Rh3CuGa4 (space group I4/mmm); MACE-MPA-0 (machine-learned potential) (remark: doubtful: it relaxed to a cell whose proportions differ from the given one's by over 8%); Hill shear modulus 33.32 GPa; E_Hill 93.35 GPa; elastic tensor component C11 220.3 GPa; elastic tensor component C12 112.3 GPa; elastic tensor component C13 148.3 GPa; elastic tensor component C33 160.2 GPa
Y4Ag2ZnAl (space group R-3m), (10-10) surface, 7.3 Å film; BEEF-vdW; D(E) averaged from about 0.2 eV below to about 0.2 eV above E_F 1.097 states/eV per atom
HPbOI (space group Pnma), (010) surface, 6.3 Å film; sX-LDA; calculated energy band gap 3.38 eV
Co₉ThSi₂ (space group I4₁/amd), V_Si× defect, 24-atom cell; DFT-r2SCAN; avg. 1NN radial relaxation around the defect (+ outward, − inward) -0.105 Å; largest host-atom relaxation distance 0.183 Å
AlIn₂BP₄ (space group Amm2), Zn_Al defect, 1 in 4; WC (remark: doubtful: it includes the strain energy of another functional's geometry); substitutional energy 1.12 eV
GaMnMoC (space group P3̄m1); PET-OMat-S (machine-learned potential) (remark: without LO-TO splitting); highest-frequency Γ mode without LO–TO splitting 623 cm^-1
HfTiAsP (space group P-3m1), (11-20) surface, 7.2 Å film; DFT-PBEsol; D(E) averaged from about 0.2 eV below to about 0.2 eV above E_F 0.729 states/eV per atom
Al₂In₂N₃P (space group Pm), V_N× defect (site 1 of 3), under -2.4% of biaxial strain in the (001) plane (on the ordered crystal's own axes), 32-atom cell, from the pure elements; MACE-MPA-0 (machine-learned potential); ΔE_f -0.68 eV
SnGaMg₁₄ (space group P6̄m2); optB86b-vdW; D(E) averaged from about 0.4 eV below to about 0.4 eV above E_F 0.418 states/eV per atom
4H-SnS2 (space group P63mc), Sc substituting for Sn, 1 in 8; PET-OMAD-S (machine-learned potential) (remark: doubtful: it includes the strain energy of another functional's geometry); substitutional energy -2.33 eV
Zn₄Mg₂S₅N (space group Cm), middle pair; DFT-r2SCAN; a-axis lattice constant 10.44 Å; b 7.543 Å; lattice constant c 11.46 Å; shortest N···N pair distance d_min 5.226 Å
Sc₃Mg₅ (space group Cmmm), Ta_Sc defect (14-fold site), 1 in 12; DFT (LDA) (remark: doubtful: it includes the strain energy of another functional's geometry); substitutional energy 1.56 eV
GaZn₂AuSr (space group I4mm), Gaᵢ× defect, 25-atom cell; optB88-vdW; D(E) averaged from about 0.4 eV below to about 0.4 eV above E_F 0.378 states/eV per atom
Pd2In (space group Pnma), (001) surface, 4.1 Å film; r²SCAN+rVV10 (remark: doubtful: it includes the strain energy of another functional's geometry); surface energy γ 1.62 J m-2
AlZn₂MgCa (100) surface (space group I4̄m2), 6.3 Å film; DFT-r2SCAN; D(E) averaged from about 0.2 eV below to about 0.2 eV above E_F 0.560 states/eV per atom
Pt2Ni2Cu5Al (space group C2), (100) surface, 4.2 Å film; DFT-PBEsol; D(E) averaged from about 0.2 eV below to about 0.2 eV above E_F 0.623 states/eV per atom
PdPtF₅ (space group C2/c), Cuᵢ× defect, 28-atom cell; HSEsol; net magnetic moment of the simulation cell (spin only) 1 μ_B; largest on-site spin moment 1.522 μ_B
AlPtNb₆ (space group Pm3̄), Ge_Al defect, 1 in 4; DFT-r2SCAN; a-axis lattice constant 5.172 Å; average distance from the impurity site to the 12 nearest atoms 2.864 Å; ΔV_atom/V_atom -0.209 %
InNiPtHf (110) surface (space group F4̄3m), 9.0 Å film; DFT-HSE06; D(E) averaged from about 0.2 eV below to about 0.2 eV above E_F 0.460 states/eV per atom
TaNb3V2C3 (space group P3m1), neutral C vacancy (next to 3 Ta and 3 V), 36-atom cell, from the pure elements; DFT-r2SCAN; ΔE_f 3.26 eV
RbBC4N4 (space group I41/a), neutral C-on-B antisite, 40-atom cell, from the pure elements; PET-OMat-S (machine-learned potential); ΔE_f 3.19 eV
ZrTeSe (space group Cm); DFT-PBEsol; E_form -1.07 eV/atom
InN (space group F4̄3m), W_In defect, 1 in 27; MACE-MPA-0 (machine-learned potential); substitutional energy 0.14 eV
Ag₃SI (space group R3), Br_I defect, 1 in 9; r²SCAN+D3(BJ)-ATM; substitutional energy -0.26 eV